{"formula": "SbAsSe3", "sg": "C2/m", "xc": "r²SCAN+D3(BJ)", "formation energy [eV atom⁻¹]": -0.17}
{"formula": "Ca₄N₄SeS", "sg": "C2, #5", "xc": "LDA", "formation energy [eV atom⁻¹]": -1.37}
{"formula": "Al₂Fe₂Re₃Cr", "sg": "Fmmm, #69", "xc": "r²SCAN", "formation energy [eV atom⁻¹]": 0.10}
{"formula": "SnRbAs", "sg": "R3m, #160", "xc": "PBEsol+D3(BJ)", "formation energy [eV atom⁻¹]": -0.39}
{"formula": "SnZrTe", "sg": "P4/nmm, #129", "xc": "HSE06", "remark": "doubtful: it includes the strain energy of another functional's geometry", "formation energy [eV atom⁻¹]": -0.82}
{"formula": "Zn₃RuPt₂Zr₃", "sg": "P-62m, #189", "xc": "OFR2", "remark": "doubtful: it includes the strain energy of another functional's geometry", "formation energy [eV atom⁻¹]": -0.69}
{"formula": "Ni₅Ge", "sg": "Cmmm, #65", "xc": "SevenNet-l3i5 (machine-learned potential)", "formation energy [eV atom⁻¹]": -0.18}
{"formula": "Sc3CuO6", "sg": "P-1", "xc": "r²SCAN", "formation energy [eV atom⁻¹]": -3.03}
{"formula": "Ag₂GeSiTe₄", "sg": "Fmm2, #42", "xc": "LDA", "formation energy [eV atom⁻¹]": 0.03}
{"formula": "HfTe", "sg": "Pnma", "xc": "HSE06", "formation energy [eV atom⁻¹]": -0.80}
{"formula": "NaRb₂AsBr₂Cl₄", "sg": "I4/mmm, #139", "xc": "GGA-PBEsol", "formation energy [eV atom⁻¹]": -1.44}
{"formula": "HfTi₂Sr₃O₉", "sg": "P-3m1, #164", "xc": "MACE-MPA-0 (machine-learned potential)", "formation energy [eV atom⁻¹]": -3.37}
{"formula": "MoTiS₂Te₂", "sg": "P3m1, #156", "xc": "vdW-DF-cx", "formation energy [eV atom⁻¹]": -0.79}
{"formula": "Ba3NbSn2O9", "sg": "P-3m1", "xc": "GGA-PBEsol", "formation energy [eV atom⁻¹]": -2.49}
{"formula": "LaMg₂Ca", "sg": "Fm-3m, #225", "xc": "GGA-PBEsol", "formation energy [eV atom⁻¹]": -0.10}
{"formula": "Au₂YAs₂", "sg": "P-3m1, #164", "xc": "r²SCAN", "formation energy [eV atom⁻¹]": -0.63}
{"formula": "SrAuP", "sg": "P-6m2", "xc": "SCAN", "remark": "doubtful: it includes the strain energy of another functional's geometry", "formation energy [eV atom⁻¹]": -1.11}
{"formula": "Cu₂MgSiSe₄", "sg": "Pmn2₁, #31", "xc": "PET-MAD-S 1.6 (machine-learned potential)", "formation energy [eV atom⁻¹]": -0.64}
{"formula": "Al₃In₂P₄Sb", "sg": "R3m, #160", "xc": "LDA", "formation energy [eV atom⁻¹]": -0.31}
{"formula": "InAuSe₂", "sg": "R3m, #160", "xc": "GGA-PBEsol", "formation energy [eV atom⁻¹]": -0.12}
{"formula": "VFeInBr₆", "sg": "P312, #149", "xc": "r²SCAN", "remark": "not the ground state; doubtful: the run may have ended in a false, metastable or unconverged electronic or spin state", "formation energy [eV atom⁻¹]": -1.03}
{"formula": "Mo₃TaCN₃", "sg": "P3m1, #156", "xc": "optB86b-vdW", "remark": "doubtful: it includes the strain energy of another functional's geometry", "formation energy [eV atom⁻¹]": -0.28}
{"formula": "ZnPd₂Ta₃", "sg": "P4mm, #99", "xc": "r²SCAN+D3(BJ)", "formation energy [eV atom⁻¹]": -0.25}
{"formula": "Ru₂BaBP", "sg": "I4mm, #107", "xc": "r²SCAN", "formation energy [eV atom⁻¹]": -0.74}
{"formula": "BiBa₂Cs₂Sb", "sg": "P-4m2, #115", "xc": "r²SCAN", "formation energy [eV atom⁻¹]": -0.82}
{"formula": "HgPb₃Se₃Te", "sg": "R3m, #160", "xc": "optB88-vdW", "formation energy [eV atom⁻¹]": -0.42}
{"formula": "PdRb₂SSe", "sg": "Imm2, #44", "xc": "PET-OMat-S (machine-learned potential)", "formation energy [eV atom⁻¹]": -0.89}
{"formula": "AlCa₃O", "sg": "Pm-3m, #221", "xc": "GGA-PBEsol", "formation energy [eV atom⁻¹]": -1.32}
{"formula": "IrRh₃Mg₄", "sg": "R-3m, #166", "xc": "LDA", "formation energy [eV atom⁻¹]": -0.38}
{"formula": "ZnAuGe", "sg": "F-43m, #216", "xc": "SevenNet-l3i5 (machine-learned potential)", "formation energy [eV atom⁻¹]": -0.06}
{"formula": "Ru₄CrV₃", "sg": "Im-3m, #229", "xc": "r²SCAN", "remark": "doubtful", "formation energy [eV atom⁻¹]": -0.24}
{"formula": "InCu₃Mg₂", "sg": "Cmmm, #65", "xc": "r²SCAN", "formation energy [eV atom⁻¹]": -0.06}